- LiGaS2 (space group R3m), (11-20) surface, 7.2 Å film: GGA-PBE mean NN distance 2.353 Å, film thickness measured between the outermost atomic centers 6.997 Å, shortest nearest-neighbor distance 2.305 Å
- (0 1 0) monoclinic Ga3AlAs4 surface (space group Cm, monoclinic), 4.1 Å film: GGA-PBE EA 3.67 eV
- (0 1 0) orthorhombic TiGeO4 surface (space group Cmmm, orthorhombic), 6.4 Å film: HSE calculated lowest direct band-gap energy E_dir 3.365 eV
- (11-20) hexagonal Ti2PBr surface (space group P-6m2, hexagonal), 8.4 Å film: vdW-DF2 workfunction 3.57 eV
- B2 MnPd (space group Pm-3m): DFT-LDA (remark: not the ground state; doubtful) Fermi-surface average of vF 4.428 10⁵ m/s
- hexagonal Sc6CdIn (space group P-6m2, hexagonal), neutral cadmium-on-scandium antisite (site 2 of 2), 24-atom cell, from the pure elements: PET-MAD-S 1.6 (machine-learned potential) formation energy -0.11 eV
- B1 lanthanum arsenide, neutral missing arsenic atom, 54-atom cell, As-rich: GGA-PBEsol formation energy 2.94 eV
- hexagonal Ni2PAs (space group P-6m2, hexagonal): GGA-PBEsol lowest optical-branch frequency at the BZ center (negative for an imaginary mode) 111.3 cm^-1